DFT (PBEsol) run on Rh4SbAs (No. 166), substitutional P on the As site (PAs), doped with 25% phosphorus finished: lattice constant a = 4.100 Å, lattice constant c = 20.14 Å, mean distance from the doped site to its 8 nearest neighbours = 2.409 Å, change in volume per atom = -1.120 %
DFT (PBEsol) run on Ga4P3N (No. 8) (remark: doubtful: it relaxed to a cell whose proportions differ from the given one's by over 8%) finished: formation energy = -0.19 eV/atom
PBE+D3(BJ) run on HfSeTe (No. 156), atomically thin sheet, layer count 4 finished: cleavage energy = 0.48 J/m2
DFT (PBEsol) run on PdPb4 (Ccce) finished: volume = 26.8 Å³/atom
DFT-LDA run on L12 Ni3Fe (Pm-3m), (111) surface, 8.0 Å film finished: work function = 5.46 eV
DFT (PBEsol) run on ScZnAlO4 (No. 160), substitutional Ga on the Zn site (GaZn), 1 in every 4 substituted finished: substitution energy = 0.88 eV
PBE0@PBE run on HfZrO4 (Pmmn), (010) surface, 5.4 Å film finished: electron affinity = 1.16 eV
DFT-LDA run on WNi (P4/mmm), (110) surface, 11.3 Å film finished: work function = 4.68 eV
DFT (PBEsol) run on CaTlScN2 (No. 160) finished: calculated band gap = 1.85 eV
r2SCAN meta-GGA run on Hf3ZrO8 (No. 121), neutral O monovacancy (VO) (4-fold site), 24-atom host supercell, chemical potentials taken from the elemental phases (remark: doubtful: it includes the strain energy of another functional's geometry) finished: formation energy = 6.62 eV
PBE+D3(BJ) run on AuGaGeTe2Se2 (No. 5) (remark: doubtful: it includes the strain energy of another functional's geometry) finished: formation energy = -0.18 eV/atom
DFT (PBEsol) run on Si4Ge3Sn (No. 156), neutral Ge monovacancy (VGe) (next to 4 Si), 32-atom host supercell, chemical potentials taken from the elemental phases finished: formation energy = 3.04 eV